Simulation summary

| Formula | Symmetry | System | Theory | Thermoelectric power at 600 K and a carrier density of 1e+18 cm⁻³ [μV/K] | Thermoelectric power at 600 K and a carrier density of 1e+19 cm⁻³ [μV/K] | Thermoelectric power at 600 K and a carrier density of 1e+20 cm⁻³ [μV/K] | Thermoelectric power at 600 K and a carrier density of 1e+21 cm⁻³ [μV/K] |
|---|---|---|---|---|---|---|---|
| NbErO4 | C2/c, #15 | free carriers (electrons) | HSE06 | -763 | -565 | -368 | -182 |